Computed values

r2SCAN+D3(BJ) predicts that neutral V_{N} (site 3 of 6) in Y2Sc3AlN6 in Pm, monoclinic (supercell of 24 atoms) has a calculated largest E_g near the Fermi energy of 0.766 eV and a calculated gap between the highest occupied and lowest unoccupied levels of 0.000 eV. GW (G0W0@r2SCAN) gives In substituting for Sr in Sr2CrTaO6 in I4/m (1 in 8) (remark: not the ground state) a calculated largest E_g near the Fermi energy of 1.495 eV and a calculated gap between the highest occupied and lowest unoccupied levels of 1.328 eV.